DFT results

rutile-type TiO2 with 2 substitutional Zn on the Ti sublattice and 2 vacancies on the O sublattice per 8-formula-unit cell, lowest arrangement found, stress-free, space group P1, the ideal rutile cell's axes a ≤ b; GGA-PBEsol (remark: not checked against measurements; the rutile cell is probably only metastable); unit-cell dimension a: 4.597 Å; lattice constant b: 4.651 Å; unit cell parameter c: 3.008 Å; V_f.u.: 32.15 Å^3; largest deviation of α, β or γ from 90°: 1.2 degrees
wurtzite Al0.75Sc0.25N with Ca on 4.17% of the cation sites and Si on 4.17% of the cation sites, stress-free, one quasi-random Al32Sc12Si2Ca2N48 cell; DFT-LDA (remark: not checked against measurements); a-axis length: 3.221 Å; c lattice parameter: 4.961 Å
LaNi2Sn2 (P4/nmm); r2SCAN meta-GGA; unit cell dimension a: 4.467 Å; unit-cell parameter c: 10.182 Å
anatase TiO2 supercell of 8 formula units with 1 Er substituting for Ti and 1 F for O, lowest arrangement found, stress-free, space group Cm, the ideal anatase cell's axes a ≤ b; GGA-PBEsol (remark: not checked against measurements); unit-cell dimension a: 3.776 Å; lattice constant b: 3.820 Å; unit cell parameter c: 9.970 Å; V_f.u.: 35.95 Å^3; largest deviation of α, β or γ from 90°: 0.2 degrees
zinc-blende Al0.75Sc0.25N co-doped with 8.33% Zn on the cation sublattice and 8.33% O on the anion sublattice, stress-free, one quasi-random Al32Sc12Zn4N44O4 cell; GGA-PBEsol (remark: not checked against measurements); a-axis length: 4.506 Å
wurtzite-structure GaN with 12.5% cation-site occupancy by titanium and 4.17% charge-compensating metal-site vacancies, stress-free, one quasi-random Ga40Ti6N48 cell; r2SCAN meta-GGA (remark: not checked against measurements); a-axis length: 3.203 Å; c lattice parameter: 5.178 Å
SrTiO3 (perovskite, 8 f.u. cell, 3 Ca in place of Sr), one quasi-random cell, stress-free, space group Pm, pseudocubic axes a ≤ b ≤ c; DFT-LDA (remark: not checked against measurements); unit-cell dimension a: 3.817 Å; lattice constant b: 3.829 Å; unit cell parameter c: 3.833 Å; V_f.u.: 56.02 Å^3
layered hexagonal AlN alloyed with Zn and V (16.7% and 8.33% of the cation sublattice, respectively), flat layers imposed, stress-free, one quasi-random Al36Zn8V4N48 cell; r2SCAN meta-GGA (remark: not checked against measurements); a-axis length: 3.315 Å; c lattice parameter: 4.235 Å
In-Y co-doped wurtzite AlN with 4.17% In and 4.17% Y on the cation sites, stress-free, one quasi-random Al44In2Y2N48 cell; r2SCAN meta-GGA (remark: not checked against measurements); a-axis length: 3.156 Å; c lattice parameter: 5.037 Å
polar orthorhombic (Pca21) Hf0.5Zr0.5O2 with Mg on 3.12% of the cation sites and compensating vacancies on 1.56% of the O sites, (111) film at +3% biaxial strain, one quasi-random Zr16Hf15MgO63 cell; GGA-PBEsol (remark: not checked against measurements); a-axis length: 5.303 Å; b: 5.100 Å; c lattice parameter: 5.108 Å
h-BN-like bulk AlN (layers kept flat) with 8.33 cat.% In filling consecutive basal planes one at a time, stress-free, Al44In4N48 cell; r²SCAN+rVV10 (remark: not checked against measurements); a-axis length: 3.327 Å; c lattice parameter: 4.232 Å
wurtzite-type Al0.75Sc0.25N with yttrium substituted on 8.33% of the cation sites, (0001) film at -3% biaxial strain, one quasi-random Al32Sc12Y4N48 cell; r2SCAN meta-GGA (remark: not checked against measurements); a-axis length: 3.188 Å; c lattice parameter: 5.206 Å